Relaxed structures from a DFT study of the reaction N-H* + SiH3(NEt2) → N-SiH3* + HNEt2 (first ligand exchange) on β-Si3N4(0001) with 6.0 NH2 and 6.0 NH per nm²

They can include metastable forms, forms that only their symmetry keeps from distorting, and reference structures, such as a clean host or a free molecule. Many lattices were held, and may come from another functional. Learned potentials proposed many of the starting structures, and made any amorphous part.

A slab (4 C, 58 H, 70 N and 46 Si atoms), relaxed in r2SCAN+rVV10 with the first 60 atoms held:
178
Lattice="13.1581 0 0 -6.5791 11.3953 0 0 0 27.5" pbc="T T F"
H 10.907 0.976 6
H 6.859 1.361 6
H 1.971 1.461 6
H 4.328 4.775 6
H 0.28 5.159 6
H 8.55 5.26 6
H -2.251 8.573 6
H 6.859 8.958 6
H 1.971 9.058 6
H 4.546 1.866 6.36
H -0.657 2.727 6.36
H 9.268 3.005 6.359
H -2.033 5.664 6.36
H 5.922 6.525 6.36
H 2.69 6.803 6.359
H 4.546 9.463 6.36
H -0.657 10.323 6.36
H -3.89 10.602 6.359
N 8.772 0 7.197
Si 10.487 0.212 7.197
Si 7.731 1.378 7.197
Si 1.52 2.207 7.197
N -0.203 2.392 7.197
N 4.609 2.426 7.197
N 8.752 2.779 7.197
N 2.193 3.798 7.197
Si 3.908 4.011 7.197
Si 1.152 5.177 7.197
Si 8.099 6.006 7.197
N -1.97 6.225 7.197
N 6.376 6.19 7.197
N 2.173 6.577 7.197
N -4.386 7.597 7.197
Si -2.672 7.809 7.197
Si 7.731 8.975 7.197
Si 1.52 9.804 7.197
N -0.203 9.989 7.197
N 4.609 10.023 7.197
N -4.406 10.375 7.197
N 4.386 0 8.649
N 10.985 1.02 8.649
N 1.97 1.372 8.649
N 6.782 1.406 8.649
Si 5.059 1.591 8.649
Si -1.152 2.42 8.649
Si 9.251 3.586 8.649
N -2.193 3.798 8.649
N 4.406 4.818 8.649
N 0.203 5.205 8.649
N 8.549 5.171 8.649
Si -1.52 5.39 8.649
Si 5.427 6.218 8.649
Si 2.672 7.384 8.649
N 4.386 7.597 8.649
N -2.173 8.617 8.649
N 1.97 8.969 8.649
N 6.782 9.003 8.649
Si 5.059 9.188 8.649
Si -1.152 10.017 8.649
Si -3.908 11.183 8.649
N 8.772 0 10.13
Si 10.493 0.2 10.102
Si 7.738 1.39 10.1
Si 1.505 2.207 10.101
N -0.219 2.391 10.094
N 4.616 2.412 10.095
N 8.759 2.792 10.094
N 2.193 3.798 10.132
Si 3.914 3.998 10.102
Si 1.159 5.189 10.102
Si 8.084 6.007 10.102
N -1.962 6.212 10.094
N 6.36 6.19 10.095
N 2.182 6.59 10.094
N -4.386 7.597 10.133
Si -2.665 7.797 10.101
Si 7.738 8.988 10.103
Si 1.506 9.805 10.101
N -0.219 9.989 10.095
N 4.619 10.01 10.095
N -4.398 10.39 10.095
N 10.992 1.002 11.555
N 1.95 1.375 11.556
N 6.795 1.421 11.554
Si 5.076 1.587 11.556
Si -1.166 2.409 11.553
Si 9.245 3.602 11.555
N 10.964 3.799 11.642
N 4.411 4.8 11.557
N 0.215 5.22 11.555
N 8.53 5.175 11.556
Si -1.505 5.384 11.553
Si 5.416 6.206 11.557
Si 2.668 7.401 11.555
N 4.387 7.597 11.647
N -2.167 8.598 11.557
N 1.954 8.973 11.553
N 6.796 9.018 11.558
Si 5.076 9.185 11.557
Si -1.161 10.004 11.557
Si -3.911 11.198 11.557
N 4.387 -0.001 11.65
N -0.163 2.428 12.935
N 4.555 2.45 12.937
N 8.757 2.725 12.935
N -2.019 6.246 12.936
N 6.42 6.218 12.939
N 2.175 6.525 12.936
N -0.155 10.014 12.939
N 4.565 10.049 12.939
N -4.399 10.32 12.941
Si 10.478 0.226 13.019
Si 7.728 1.362 13.014
Si 1.53 2.216 13.012
Si 3.895 4.025 13.019
Si 1.143 5.166 13.017
Si 8.114 6.006 13.02
Si -2.682 7.818 13.016
Si 7.725 8.959 13.021
Si 1.541 9.805 13.017
N 8.774 -0.001 13.174
N 2.19 3.802 13.181
N -4.386 7.596 13.183
H 4.131 1.816 13.616
H 9.517 2.674 13.616
H -0.501 3.109 13.615
H -2.441 5.612 13.616
H 2.93 6.484 13.62
H 6.081 6.897 13.621
H 4.141 9.416 13.619
H -3.637 10.268 13.618
H -0.485 10.706 13.614
N 10.91 1.13 14.426
N 6.722 1.295 14.412
N 2.075 1.373 14.421
N 4.337 4.922 14.428
N 0.143 5.097 14.425
N 8.674 5.172 14.426
N -2.228 8.712 14.427
N 6.726 8.891 14.429
N 2.11 8.976 14.421
H 1.758 0.416 14.51
H 6.048 2.04 14.53
H 11.89 1.338 14.567
H 8.366 4.217 14.554
H 5.317 5.126 14.571
H -0.529 5.842 14.554
H 1.788 8.028 14.565
H -1.238 8.885 14.55
H 6.05 9.632 14.561
H 10.468 0.811 15.279
H 7.208 1.097 15.277
H 1.934 1.886 15.283
H 3.886 4.622 15.282
H 0.642 4.897 15.282
H 8.602 5.703 15.285
H -2.648 8.371 15.283
H 7.219 8.677 15.286
H 2.05 9.523 15.271
H -1.778 10.953 15.736
H 4.178 1.122 16.158
H -4.136 10.76 16.475
C 4.459 0.153 16.587
H 5.401 2.973 16.696
H 1.511 11.14 16.766
H -0.08 9.372 17.009
C -3.336 10.877 17.214
H 7.032 2.689 17.309
N 5.553 0.333 17.541
C 5.984 2.796 17.605
H -3.069 9.884 17.59
Si 0.324 10.687 17.568
H 2.848 0.061 18.054
H 5.896 3.683 18.239
C 5.499 1.549 18.341
H 4.466 1.702 18.686
H 0.818 10.548 18.963
H 6.102 1.402 19.245

A slab (47 H, 69 N and 46 Si atoms), relaxed in r2SCAN+rVV10 with the first 60 atoms held:
162
Lattice="13.1581 0 0 -6.5791 11.3953 0 0 0 27.5" pbc="T T F"
H 10.907 0.976 6
H 6.859 1.361 6
H 1.971 1.461 6
H 4.328 4.775 6
H 0.28 5.159 6
H 8.55 5.26 6
H -2.251 8.573 6
H 6.859 8.958 6
H 1.971 9.058 6
H 4.546 1.866 6.36
H -0.657 2.727 6.36
H 9.269 3.005 6.359
H -2.033 5.664 6.36
H 5.922 6.525 6.36
H 2.689 6.803 6.359
H 4.546 9.463 6.36
H -0.657 10.323 6.36
H -3.89 10.602 6.359
N 8.772 0 7.197
Si 10.487 0.212 7.197
Si 7.731 1.379 7.197
Si 1.52 2.207 7.197
N -0.203 2.392 7.197
N 4.609 2.426 7.197
N 8.752 2.779 7.197
N 2.193 3.798 7.197
Si 3.908 4.011 7.197
Si 1.152 5.177 7.197
Si 8.099 6.006 7.197
N -1.97 6.225 7.197
N 6.376 6.191 7.197
N 2.173 6.577 7.197
N -4.386 7.597 7.197
Si -2.672 7.809 7.197
Si 7.731 8.975 7.197
Si 1.52 9.804 7.197
N -0.203 9.989 7.197
N 4.609 10.023 7.197
N -4.406 10.375 7.197
N 4.386 0 8.649
N 10.985 1.02 8.649
N 1.97 1.372 8.649
N 6.783 1.406 8.649
Si 5.059 1.591 8.649
Si -1.152 2.42 8.649
Si 9.251 3.586 8.649
N -2.193 3.799 8.649
N 4.406 4.818 8.649
N 0.203 5.205 8.649
N 8.549 5.171 8.649
Si -1.52 5.389 8.649
Si 5.427 6.218 8.649
Si 2.672 7.384 8.649
N 4.386 7.597 8.649
N -2.173 8.617 8.649
N 1.97 8.969 8.649
N 6.782 9.003 8.649
Si 5.059 9.188 8.649
Si -1.152 10.017 8.649
Si -3.908 11.183 8.649
Si 10.493 0.201 10.102
Si 7.738 1.39 10.103
Si 1.505 2.208 10.101
N -0.219 2.391 10.094
N 4.619 2.413 10.095
N 8.76 2.791 10.094
N 2.193 3.799 10.131
Si 3.914 3.998 10.101
Si 1.159 5.189 10.101
Si 8.086 6.006 10.102
N -1.962 6.212 10.094
N 6.361 6.191 10.094
N 2.182 6.59 10.094
N -4.386 7.597 10.132
Si -2.665 7.797 10.101
Si 7.739 8.987 10.101
Si 1.505 9.804 10.102
N -0.219 9.988 10.093
N 4.617 10.01 10.094
N -4.399 10.389 10.094
N 2.193 11.394 10.136
N 4.384 0.002 11.643
N 10.99 1.002 11.555
N 1.951 1.376 11.555
N 6.797 1.419 11.557
Si 5.078 1.587 11.556
Si -1.164 2.409 11.555
Si 9.245 3.6 11.556
N -2.194 3.798 11.646
N 4.412 4.802 11.555
N 0.215 5.222 11.555
N 8.531 5.174 11.555
Si -1.506 5.386 11.555
Si 5.418 6.206 11.555
Si 2.67 7.399 11.554
N 4.388 7.598 11.649
N -2.168 8.6 11.555
N 1.948 8.97 11.558
N 6.796 9.017 11.555
Si 5.077 9.184 11.553
Si -1.166 10.008 11.552
Si -3.913 11.199 11.555
N -0.155 2.426 12.934
N 4.563 2.451 12.937
N 8.754 2.722 12.937
N 6.423 6.221 12.936
N -2.019 6.251 12.936
N 2.189 6.515 12.94
N -0.161 10.028 12.93
N 4.562 10.054 12.933
N -4.404 10.322 12.937
Si 10.478 0.233 13.022
Si 7.721 1.364 13.026
Si 1.538 2.209 13.018
Si 3.899 4.022 13.016
Si 1.144 5.157 13.017
Si 8.118 6.007 13.018
Si -2.681 7.825 13.019
Si 7.724 8.961 13.018
Si 1.529 9.812 13.016
N 2.195 3.798 13.179
N -4.386 7.598 13.181
N 2.195 11.393 13.197
H 4.147 1.818 13.621
H 9.512 2.676 13.62
H -0.494 3.107 13.616
H -2.44 5.618 13.618
H 2.975 6.414 13.587
H 6.085 6.903 13.616
H 4.206 9.413 13.638
H -3.644 10.273 13.618
H -0.501 10.704 13.616
H 1.821 7.938 14.337
N 10.921 1.146 14.416
N 6.718 1.291 14.425
N 2.099 1.376 14.423
N 4.336 4.935 14.418
N 0.143 5.095 14.421
N 8.68 5.174 14.423
N -2.237 8.729 14.422
N 1.985 8.939 14.432
N 6.72 8.893 14.425
H 1.793 0.421 14.55
H 11.902 1.362 14.534
H 5.318 5.144 14.546
H -0.529 5.841 14.547
H 6.053 2.035 14.576
H 8.373 4.22 14.555
H -1.256 8.939 14.552
H 6.081 9.661 14.581
H 10.507 0.823 15.28
H 7.183 1.01 15.278
H 2.031 1.906 15.282
H 3.91 4.614 15.277
H 0.638 4.896 15.281
H 8.617 5.706 15.282
H -2.664 8.408 15.281
H 7.216 8.656 15.275
Si 2.345 9.531 15.991
H 3.751 10.015 16.122
H 1.484 10.675 16.403
H 2.161 8.436 16.978

A slab (47 H, 69 N and 46 Si atoms), relaxed in r2SCAN+rVV10 with the first 60 atoms held:
162
Lattice="13.1581 0 0 -6.5791 11.3953 0 0 0 27.5" pbc="T T F"
H 10.907 0.976 6
H 6.859 1.361 6
H 1.971 1.461 6
H 4.328 4.775 6
H 0.28 5.159 6
H 8.55 5.26 6
H -2.251 8.573 6
H 6.859 8.958 6
H 1.971 9.058 6
H 4.546 1.866 6.36
H -0.657 2.727 6.36
H 9.268 3.005 6.359
H -2.033 5.664 6.36
H 5.922 6.525 6.36
H 2.69 6.803 6.359
H 4.546 9.463 6.36
H -0.657 10.323 6.36
H -3.89 10.602 6.359
N 8.772 0 7.197
Si 10.487 0.212 7.197
Si 7.731 1.378 7.197
Si 1.52 2.207 7.197
N -0.203 2.392 7.197
N 4.609 2.426 7.197
N 8.752 2.779 7.197
N 2.193 3.798 7.197
Si 3.908 4.011 7.197
Si 1.152 5.177 7.197
Si 8.099 6.006 7.197
N -1.97 6.225 7.197
N 6.376 6.19 7.197
N 2.173 6.577 7.197
N -4.386 7.597 7.197
Si -2.672 7.809 7.197
Si 7.731 8.975 7.197
Si 1.52 9.804 7.197
N -0.203 9.989 7.197
N 4.609 10.023 7.197
N -4.406 10.375 7.197
N 4.386 0 8.649
N 10.985 1.02 8.649
N 1.97 1.372 8.649
N 6.782 1.406 8.649
Si 5.059 1.591 8.649
Si -1.152 2.42 8.649
Si 9.251 3.586 8.649
N -2.193 3.798 8.649
N 4.406 4.818 8.649
N 0.203 5.205 8.649
N 8.549 5.171 8.649
Si -1.52 5.39 8.649
Si 5.427 6.218 8.649
Si 2.672 7.384 8.649
N 4.386 7.597 8.649
N -2.173 8.617 8.649
N 1.97 8.969 8.649
N 6.782 9.003 8.649
Si 5.059 9.188 8.649
Si -1.152 10.017 8.649
Si -3.908 11.183 8.649
Si 10.493 0.201 10.102
Si 7.738 1.39 10.103
Si 1.505 2.208 10.102
N -0.22 2.391 10.094
N 4.619 2.413 10.095
N 8.76 2.791 10.094
N 2.193 3.798 10.131
Si 3.914 3.998 10.101
Si 1.159 5.189 10.101
Si 8.086 6.006 10.102
N -1.962 6.212 10.094
N 6.361 6.19 10.094
N 2.182 6.59 10.094
N -4.386 7.597 10.132
Si -2.665 7.798 10.102
Si 7.739 8.987 10.101
Si 1.505 9.804 10.102
N -0.219 9.989 10.093
N 4.617 10.01 10.095
N -4.4 10.39 10.094
N 2.193 11.394 10.136
N 4.384 0.002 11.644
N 10.99 1.002 11.556
N 1.951 1.376 11.555
N 6.797 1.418 11.558
Si 5.078 1.587 11.557
Si -1.164 2.409 11.556
Si 9.245 3.601 11.557
N -2.194 3.799 11.647
N 4.412 4.802 11.555
N 0.215 5.222 11.556
N 8.531 5.174 11.556
Si -1.506 5.386 11.556
Si 5.418 6.206 11.555
Si 2.67 7.399 11.554
N 4.388 7.598 11.649
N -2.168 8.601 11.555
N 1.949 8.97 11.557
N 6.796 9.017 11.555
Si 5.077 9.185 11.554
Si -1.166 10.008 11.553
Si -3.913 11.199 11.556
N -0.155 2.426 12.934
N 4.565 2.452 12.938
N 8.754 2.723 12.937
N 6.423 6.219 12.937
N -2.018 6.252 12.936
N 2.19 6.514 12.94
N -0.16 10.027 12.931
N 4.562 10.053 12.933
N -4.405 10.323 12.938
Si 10.478 0.233 13.023
Si 7.721 1.365 13.027
Si 1.538 2.209 13.018
Si 3.9 4.022 13.016
Si 1.145 5.157 13.017
Si 8.118 6.007 13.019
Si -2.681 7.826 13.019
Si 7.724 8.961 13.019
Si 1.53 9.812 13.015
N 2.195 3.798 13.179
N -4.386 7.598 13.182
N 2.194 11.393 13.198
H 4.149 1.819 13.622
H 9.511 2.677 13.621
H -0.494 3.107 13.616
H -2.438 5.619 13.619
H 2.977 6.412 13.585
H 6.084 6.901 13.617
H 4.202 9.413 13.637
H -3.645 10.275 13.619
H -0.501 10.703 13.616
H 1.829 7.934 14.329
N 10.923 1.146 14.417
N 6.72 1.293 14.427
N 2.1 1.378 14.423
N 4.335 4.935 14.418
N 0.144 5.096 14.422
N 8.68 5.175 14.424
N -2.239 8.729 14.423
N 1.991 8.936 14.428
N 6.72 8.892 14.426
H 11.904 1.361 14.533
H -0.526 5.843 14.55
H 1.792 0.424 14.555
H 6.056 2.037 14.583
H 8.372 4.221 14.56
H 5.316 5.14 14.553
H -1.258 8.936 14.56
H 6.081 9.66 14.584
H 10.512 0.817 15.281
H 7.182 1.003 15.278
H 2.034 1.91 15.281
H 3.902 4.618 15.276
H 0.64 4.894 15.281
H 8.629 5.709 15.281
H -2.673 8.413 15.281
H 7.214 8.65 15.275
Si 2.307 9.524 15.998
H 3.683 10.083 16.144
H 1.382 10.613 16.422
H 2.176 8.405 16.965

A slab (47 H, 69 N and 46 Si atoms), relaxed in r2SCAN+rVV10 with the first 60 atoms held:
162
Lattice="13.1581 0 0 -6.5791 11.3953 0 0 0 27.5" pbc="T T F"
H 10.907 0.976 6
H 6.859 1.361 6
H 1.971 1.461 6
H 4.328 4.775 6
H 0.28 5.159 6
H 8.55 5.26 6
H -2.251 8.573 6
H 6.859 8.958 6
H 1.971 9.058 6
H 4.546 1.866 6.36
H -0.657 2.727 6.36
H 9.268 3.005 6.359
H -2.033 5.664 6.36
H 5.922 6.525 6.36
H 2.69 6.803 6.359
H 4.546 9.463 6.36
H -0.657 10.323 6.36
H -3.89 10.602 6.359
N 8.772 0 7.197
Si 10.487 0.212 7.197
Si 7.731 1.378 7.197
Si 1.52 2.207 7.197
N -0.203 2.392 7.197
N 4.609 2.426 7.197
N 8.752 2.779 7.197
N 2.193 3.798 7.197
Si 3.908 4.011 7.197
Si 1.152 5.177 7.197
Si 8.099 6.006 7.197
N -1.97 6.225 7.197
N 6.376 6.19 7.197
N 2.173 6.577 7.197
N -4.386 7.597 7.197
Si -2.672 7.809 7.197
Si 7.731 8.975 7.197
Si 1.52 9.804 7.197
N -0.203 9.989 7.197
N 4.609 10.023 7.197
N -4.406 10.375 7.197
N 4.386 0 8.649
N 10.985 1.02 8.649
N 1.97 1.372 8.649
N 6.782 1.406 8.649
Si 5.059 1.591 8.649
Si -1.152 2.42 8.649
Si 9.251 3.586 8.649
N -2.193 3.798 8.649
N 4.406 4.818 8.649
N 0.203 5.205 8.649
N 8.549 5.171 8.649
Si -1.52 5.39 8.649
Si 5.427 6.218 8.649
Si 2.672 7.384 8.649
N 4.386 7.597 8.649
N -2.173 8.617 8.649
N 1.97 8.969 8.649
N 6.782 9.003 8.649
Si 5.059 9.188 8.649
Si -1.152 10.017 8.649
Si -3.908 11.183 8.649
Si 10.493 0.201 10.102
Si 7.738 1.39 10.103
Si 1.505 2.208 10.102
N -0.22 2.391 10.094
N 4.619 2.413 10.095
N 8.76 2.791 10.094
N 2.193 3.799 10.132
Si 3.914 3.998 10.101
Si 1.159 5.189 10.102
Si 8.086 6.006 10.102
N -1.962 6.212 10.094
N 6.361 6.191 10.094
N 2.182 6.59 10.094
N -4.386 7.597 10.132
Si -2.665 7.798 10.102
Si 7.739 8.987 10.101
Si 1.505 9.804 10.101
N -0.219 9.989 10.093
N 4.617 10.01 10.094
N -4.399 10.39 10.094
N 2.193 11.394 10.136
N 4.384 0.002 11.644
N 10.99 1.002 11.556
N 1.951 1.377 11.555
N 6.798 1.419 11.558
Si 5.078 1.587 11.557
Si -1.164 2.409 11.556
Si 9.245 3.601 11.557
N -2.194 3.799 11.646
N 4.412 4.802 11.555
N 0.215 5.222 11.556
N 8.53 5.174 11.556
Si -1.506 5.386 11.556
Si 5.418 6.206 11.555
Si 2.67 7.4 11.554
N 4.388 7.598 11.649
N -2.168 8.601 11.555
N 1.948 8.97 11.557
N 6.796 9.017 11.555
Si 5.078 9.185 11.553
Si -1.166 10.008 11.552
Si -3.913 11.2 11.556
N -0.156 2.426 12.935
N 4.565 2.453 12.938
N 8.754 2.723 12.937
N 6.423 6.221 12.937
N -2.019 6.251 12.936
N 2.19 6.514 12.939
N -0.16 10.027 12.93
N 4.563 10.054 12.933
N -4.404 10.324 12.938
Si 10.478 0.233 13.022
Si 7.721 1.364 13.027
Si 1.537 2.209 13.018
Si 3.9 4.022 13.016
Si 1.144 5.157 13.017
Si 8.118 6.008 13.019
Si -2.681 7.825 13.019
Si 7.725 8.962 13.019
Si 1.529 9.812 13.015
N 2.195 3.798 13.179
N -4.386 7.598 13.181
N 2.195 11.393 13.196
H 4.151 1.819 13.623
H 9.513 2.676 13.62
H -0.495 3.105 13.618
H -2.44 5.618 13.618
H 2.978 6.41 13.584
H 6.086 6.905 13.616
H 4.204 9.413 13.636
H -3.644 10.276 13.619
H -0.502 10.701 13.616
H 1.826 7.933 14.325
N 10.921 1.144 14.418
N 6.721 1.29 14.427
N 2.098 1.378 14.424
N 4.335 4.937 14.418
N 0.144 5.099 14.423
N 8.68 5.175 14.423
N -2.236 8.728 14.423
N 1.986 8.935 14.428
N 6.722 8.893 14.426
H 11.903 1.354 14.542
H 5.316 5.146 14.549
H -0.528 5.845 14.545
H 1.79 0.423 14.554
H 6.06 2.037 14.585
H 8.374 4.22 14.556
H -1.254 8.932 14.554
H 6.08 9.659 14.584
H 10.502 0.82 15.28
H 7.188 1.004 15.278
H 2.03 1.91 15.282
H 3.905 4.619 15.277
H 0.64 4.904 15.283
H 8.622 5.707 15.282
H -2.663 8.403 15.28
H 7.217 8.654 15.276
Si 2.376 9.509 15.987
H 3.779 10.002 16.096
H 1.514 10.641 16.429
H 2.219 8.397 16.959
